Simulation summary

Within r2SCAN+rVV10, orthorhombic NbAgCs2S4 [Fddd] is found to have a barycentre of the filled part of the S 3p band referenced to the valence band edge E_v of -2.16 eV. Within r2SCAN+rVV10, monoclinic UCa2Cs3Se6 [C2/m] is found to have a barycentre of the filled part of the Se 4p band referenced to the valence band edge E_v of -1.32 eV. Within r2SCAN+rVV10, rhombohedral Sb2TeSe2 [R3m] is found to have a barycentre of the filled part of the Te 5p band referenced to the valence band edge E_v of -2.73 eV, a Se 4p orbital occupancy per atom of 4.5 and a barycentre of the filled part of the Se 4p band referenced to the valence band edge E_v of -2.98 eV. tetragonal Mn2PbSrCl8 [I-4m2] was studied in r2SCAN+U+rVV10, where its barycentre of the filled part of the Cl 3p band referenced to the valence band edge E_v equals -2.10 eV. tetragonal AlZn2CuTe4 [I-42m] was studied in r2SCAN+rVV10, where its barycentre of the filled part of the Te 5s band referenced to the valence band edge E_v equals -11.60 eV, its Te 5p orbital occupancy per atom equals 4.8 and its barycentre of the filled part of the Te 5p band referenced to the valence band edge E_v equals -3.00 eV. Within r2SCAN+rVV10, InBrCl2 [P-1] is found to have a barycentre of the filled part of the Cl 3p band referenced to the valence band edge E_v of -1.58 eV. tetragonal ZnAg2SiTe4 [I-4] was studied in r2SCAN+rVV10, where its barycentre of the filled part of the Te 5s band referenced to the valence band edge E_v equals -11.41 eV, its Te 5p orbital occupancy per atom equals 4.6 and its barycentre of the filled part of the Te 5p band referenced to the valence band edge E_v equals -2.82 eV. WMo3Se2S6 [P-6m2] was studied in r2SCAN+rVV10, where its barycentre of the filled part of the S 3p band referenced to the valence band edge E_v equals -4.09 eV. monoclinic Ba2SiSe2S2 [P21/m] was studied in r2SCAN+rVV10, where its barycentre of the filled part of the S 3p band referenced to the valence band edge E_v equals -2.15 eV. monoclinic ordered Sn0.5Ge0.5Te [Pm] was studied in r2SCAN+rVV10, where its barycentre of the filled part of the Ge 4p band referenced to the valence band edge E_v equals -3.82 eV, its Te 5s orbital occupancy per atom equals 1.8, its barycentre of the filled part of the Te 5s band referenced to the valence band edge E_v equals -11.83 eV, its Te 5p orbital occupancy per atom equals 4.2 and its barycentre of the filled part of the Te 5p band referenced to the valence band edge E_v equals -3.40 eV. Within r2SCAN+rVV10, orthorhombic ZrAg2Rb2Se4 [C222] is found to have a barycentre of the filled part of the Se 4p band referenced to the valence band edge E_v of -2.11 eV. Within DFT (r2SCAN), monoclinic Ca3Ge2As4 [P21/c] is found to have a barycentre of the filled part of the As 4p band referenced to the valence band edge E_v of -2.05 eV. Within r2SCAN+rVV10, monoclinic In2SrAs2 [P2/m] is found to have a barycentre of the filled part of the As 4p band referenced to the valence band edge E_v of -2.53 eV. Within r2SCAN+rVV10, KZnNpS3 [Cmcm] is found to have a barycentre of the filled part of the Np 5f band referenced to the valence band edge E_v of -0.83 eV, a S 3p orbital occupancy per atom of 4.9 and a barycentre of the filled part of the S 3p band referenced to the valence band edge E_v of -3.72 eV. Within r2SCAN+rVV10, monoclinic NpTl3Sb2Te6 [C2/m] is found to have a barycentre of the filled part of the Te 5p band referenced to the valence band edge E_v of -2.39 eV. monoclinic CsSnCl3 [P21/c] was studied in r2SCAN+rVV10, where its barycentre of the filled part of the Cl 3p band referenced to the valence band edge E_v equals -2.24 eV. Tl2Hg3Br8 [C2/m] was studied in r2SCAN+rVV10, where its barycentre of the filled part of the Br 4p band referenced to the valence band edge E_v equals -1.61 eV. Within r2SCAN+rVV10, HfTe4Br6 [P-1] is found to have a barycentre of the filled part of the Br 4p band referenced to the valence band edge E_v of -1.93 eV. Within r2SCAN+rVV10, tetragonal Ga2SrTe4 [I422] is found to have a barycentre of the filled part of the Te 5p band referenced to the valence band edge E_v of -1.99 eV. Within r2SCAN+rVV10, rhombohedral ZnLaAsSe [R-3m] is found to have a barycentre of the filled part of the As 4s band referenced to the valence band edge E_v of -10.64 eV, an As 4p orbital occupancy per atom of 4.4, a barycentre of the filled part of the As 4p band referenced to the valence band edge E_v of -2.45 eV, a Se 4p orbital occupancy per atom of 4.5 and a barycentre of the filled part of the Se 4p band referenced to the valence band edge E_v of -1.53 eV. Within r2SCAN+U+rVV10, Tl5CoCl8 [I-4m2] is found to have a barycentre of the filled part of the Cl 3p band referenced to the valence band edge E_v of -2.17 eV. Within r2SCAN+rVV10, orthorhombic PbBaNa2Sb2 [Pmc21] is found to have a barycentre of the filled part of the Sb 5s band referenced to the valence band edge E_v of -8.63 eV, a Sb 5p orbital occupancy per atom of 4.3 and a barycentre of the filled part of the Sb 5p band referenced to the valence band edge E_v of -1.77 eV. monoclinic TaBaCs5P4 [Cc] was studied in r2SCAN+rVV10, where its barycentre of the filled part of the P 3p band referenced to the valence band edge E_v equals -1.26 eV. Within r2SCAN+U+rVV10, trigonal VBiKCl6 [P-31c] is found to have a barycentre of the filled part of the V 3d band referenced to the valence band edge E_v of -0.93 eV, a Cl 3p orbital occupancy per atom of 5.5 and a barycentre of the filled part of the Cl 3p band referenced to the valence band edge E_v of -3.59 eV.